Simulation summary

[r²SCAN] TiCrP [P-62m]: plasma frequency = 1.95 eV, rms Fermi velocity = 2.17 ×10⁵ m/s, resistivity times mean free path = 29.7 ×10⁻¹⁶ Ω m², lowest plasma frequency = 1.70 eV, highest plasma frequency = 2.37 eV, resistivity times mean free path along best axis = 19.5 ×10⁻¹⁶ Ω m²